Crystal; Symmetry; Functional; B0 [GPa]
NiRhAl3; P3m1; SevenNet-l3i5 (machine-learned potential); 151